DFT results

K4BiSbO5 (Amm2, orthorhombic)
functional: GGA-PBE
remark: doubtful: the cell and its end members may not have kept one structure
energy of mixing ΔE_mix (reference states: K4Sb2O5 and K4Bi2O5, both in space group Amm2): 18.98 meV/atom